Q: What does r2SCAN+rVV10 give for a surface Cu atom (bonded to 9 Cu, and to C of the adsorbate; 0.1 Å above the adsorbate-free surface's top heavy atom; one of 2 alike) beside intact adsorbed tricarbonyl(1,3-cyclohexadiene)ruthenium on pristine copper (111) substrate (coverage 1.14 × 10¹⁴ cm⁻²) (remark: at best metastable, as a reacted form is lower)?
A: The shortest bond length Cu-Cu is 2.52 Å, the longest bond length Cu-Cu is 2.59 Å and the bond length Cu-C (to the adsorbate) is 2.01 Å.